At the LDA level, TiZnSb (P4/nmm, #129) shows a density of electronic states g(E) within roughly 0.2 eV on either side of the Fermi level of 0.952 states/eV per atom.
At the r2SCAN+D3(BJ) level, V2Se (P4/nmm) (on the lattice of Ta2Se) shows a density of electronic states g(E) within roughly 0.2 eV on either side of the Fermi level of 0.866 states/eV per atom.
At the HSE06 level, GaB3N3As (P3m1, #156) shows an elastic tensor component C44 of 138.1 GPa, a VRH Poisson's ratio of 0.248, a calculated Vickers hardness (empirical relation) of 20.95 GPa, a polycrystalline P-wave velocity of 9.089 km s⁻¹, a shear sound speed (polycrystalline) of 5.264 km s⁻¹ and a Debye temperature from elastic constants of 833.6 K.
According to HSE06, YPtGe (P63mc, #186) (remark: doubtful) has an enthalpy of formation of -1.23 eV atom⁻¹.